Simulation summary

Compound; Symmetry; Theory; Result
GaSbSi2; I-42d; Boltzmann equation in r2SCAN+rVV10; "relative coherence contribution to the lattice thermal conductivity at 300 K (BTE, r2SCAN) 0.34 %; ratio of largest to smallest principal lattice thermal conductivity at 300 K from the phonon Boltzmann equation at the r²SCAN level 1.09; lowest directional κL at 300 K (r2SCAN, phonon BTE) 52.73 W/mK; average phonon linewidth-to-frequency ratio at 300 K from the Boltzmann transport equation with r2SCAN 0.22 %; mean phonon thermal conductivity κph at 300 K calculated using r2SCAN with van der Waals corrections 56.0 W/mK"
Ti5Al2CN2; R-3m; Boltzmann equation in r2SCAN; "relative coherence contribution to the lattice thermal conductivity at 300 K (BTE, r2SCAN) 0.84 %; average phonon linewidth-to-frequency ratio at 300 K from the Boltzmann transport equation with r2SCAN 0.47 %"
MgHgS2; P-4m2; Boltzmann equation in r2SCAN+rVV10; "relative coherence contribution to the lattice thermal conductivity at 300 K (BTE, r2SCAN) 4.69 %; ratio of largest to smallest principal lattice thermal conductivity at 300 K from the phonon Boltzmann equation at the r²SCAN level 2.34; lowest directional κL at 300 K (r2SCAN, phonon BTE) 1.18 W/mK; average phonon linewidth-to-frequency ratio at 300 K from the Boltzmann transport equation with r2SCAN 4.27 %; mean phonon thermal conductivity κph at 300 K calculated using r2SCAN with van der Waals corrections 2.24 W/mK"
AgAsGe; C2; Boltzmann equation in r2SCAN+rVV10; "relative coherence contribution to the lattice thermal conductivity at 300 K (BTE, r2SCAN) 1.14 %; average phonon linewidth-to-frequency ratio at 300 K from the Boltzmann transport equation with r2SCAN 0.88 %"